Calculated properties

| Formula | Space group | System | Method | Result |
|---|---|---|---|---|
| α-NaFeO2-type SrHfN2 | R-3m | - | PBEsol | volume per atom 14 Å³/atom |
| rhombohedral BiGaSb₂S₆ | R3m | in the BiInSb₂S₆ lattice | M08-HX | theoretical VBM–CBM gap 3.2 eV |
| monoclinic ScGe₂SbSe₅ | Cm | - | r2SCAN | directional harmonic mean hole mass ⟨1/mh*⟩⁻¹ 0.264 m0 |
| monoclinic K₂Cd₂OSe₂ | C2/m | (010)-plane biaxial strain: +3% | HSE06 | theoretical VBM–CBM gap 2.1 eV |